lead arsenide PbAs (No. 194) / HSE06 (remark: doubtful: it includes the strain energy of another functional's geometry) / energy relative to the C2/m phase: 90.42 meV per atom
indium tin chromium fluoride InSnCrF6 (No. 143) / N12 / net magnetization: 0.33 μB per atom